MEAM (force field) run on CoPd3 [P63/mmc], +0.75% (0001) biaxial strain finished: volume = 13.7 Å³ per atom